Mg$_2$YLuAu$_4$Zn$_4$ in P2/m, 1 + 1 superlattice by vdW-DF-cx -> near-Fermi-level density of states (DOS, window half-width ≈ 0.4 eV) 0.433 states/eV per atom